crystal	space group	case	functional	mean density of states in a window of roughly ±0.4 eV centred on E<sub>F</sub> [states/eV per atom]
MgZr<sub>3</sub>Rh<sub>4</sub>	#166	neutral Mg-site vacancy (V<sub>Mg</sub>), supercell of 32 atoms	HSE06	0.550